{"compound": "RhPt", "space_group": "I41/amd", "system": "(110) surface, 8.2 Å film", "method": "r2SCAN+SOC", "surface energy per unit area [J/m2]": 2.39}
{"compound": "(100)-oriented Nb6MoCr surface", "space_group": "I4/mmm, No. 139", "system": "slab thickness = 6.8 Å", "method": "DFT-PBEsol", "surface energy per unit area [J/m2]": 2.58}
{"compound": "(010)-oriented SnGe2SeTe2 surface", "space_group": "Cm, No. 8", "system": "slab thickness = 4.2 Å", "method": "PET-OMat-S (machine-learned potential)", "surface energy per unit area [J/m2]": 0.17}
{"compound": "(100)-oriented K2MgGeS4 surface", "space_group": "I-42m, No. 121", "system": "slab thickness = 7.6 Å", "method": "mBEEF", "remark": "doubtful: it includes the strain energy of another functional's geometry", "surface energy per unit area [J/m2]": 0.24}